| formula | space group | functional | shear modulus [GPa] | Young's modulus of elasticity [GPa] |
|---|---|---|---|---|
| warwickite BGaMgO4 | - | r²SCAN | 82 | 210 |
| orthorhombic InNY3 | #63 | r²SCAN | 53 | 131 |
| Li2Pd5Si | Pbam | r²SCAN | 55 | 145 |
| monoclinic Cu2O2Pb | #15 | r²SCAN | 20 | 53 |
| tetragonal GaNb5Sb2 | #140 | r²SCAN | 94 | 239 |
| alpha-strontium carbodiimide | - | r2SCAN+rVV10 | 16 | 44 |
| orthorhombic B3Mn2 | #63 | r2SCAN+rVV10 | 182 | 432 |
| cubic O6Sm3Tm | #206 | r2SCAN+rVV10 | 60 | 159 |
| Os3Rh | P-6m2 | r²SCAN | 216 | 546 |
| monoclinic Sc3SiTe2 | #12 | r²SCAN | 45 | 110 |
| orthorhombic BCTSe | #40 | r²SCAN | 22 | 55 |
| hexagonal AlMgPd | #194 | r²SCAN | 42 | 111 |